Formula	Symmetry	Functional	Static dielectric constant
Mo2LiSbO8	C2/c	r2SCAN meta-GGA	17.4